DFT results

Sc8RhCu2 [C2/m] by r2SCAN => modulus of rigidity (G) 36.3 GPa, Young modulus 94.4 GPa, Poisson ratio 0.30, density 4.39 g/cm³, bulk modulus under hydrostatic loading 78.8 GPa, Ranganathan–Ostoja-Starzewski anisotropy index 0.51
ZnRh2Ca2 [No. 71] by r2SCAN => reflectivity at 450 nm 44 %, reflectivity at 550 nm 49 %, reflectivity at 633 nm 50 %, reflectivity at 650 nm 50 %
Au3ZrMg2 [No. 123] by r2SCAN => average net Bader charge per Mg atom 1.61 e, average net Bader charge per Zr atom 1.56 e, average net Bader charge per Au atom -1.59 e
Mn2NiI6 [No. 12] by r2SCAN+U+rVV10 => formation energy per atom -0.65 eV/atom
Zr5Sb3 [P63/mcm] by r2SCAN (remark: elastically unstable) => elastic constant C11 137 GPa, elastic constant C12 113 GPa, elastic constant C13 51.9 GPa, elastic constant C33 224 GPa, elastic constant C44 -17.1 GPa
LaRu2In2B [P4/mmm] by r2SCAN => reflectivity at 450 nm 46 %, reflectivity at 550 nm 42 %, reflectivity at 633 nm 45 %, reflectivity at 650 nm 47 %
Ga7Fe5La [No. 44] by r2SCAN => magnetization M 0.94 μB per atom
Ce2N2S [No. 164] by r2SCAN + spin-orbit coupling => spin-splitting energy ΔE (VB) 0.00 meV, k-linear spin-splitting coefficient of the valence band 0.00 eV Å, conduction-band spin splitting 0.00 meV, conduction-band spin-splitting coefficient α 0.00 eV Å
Mg8ScY2 [No. 12] by r2SCAN => mean Bader atomic volume of yttrium 24.1 Å3, mean Bader atomic volume of scandium 20.3 Å3, mean Bader atomic volume of magnesium 25.1 Å3
Ca6PN2I3 [No. 12] by r2SCAN+rVV10 => energy separation ΔE to the next valence band 0.00 eV
Li3Ce3MnSe8 [R-3m] by r2SCAN => mean Bader atomic volume of lithium 4.0 Å3, mean Bader atomic volume of cerium 20.4 Å3, mean Bader atomic volume of manganese 12.0 Å3, mean Bader atomic volume of selenium 36.3 Å3
Al3ZnSc6 [No. 11] by r2SCAN => fractional change in magnetic moment per fractional change in volume -0.32, bulk modulus under hydrostatic loading 74.4 GPa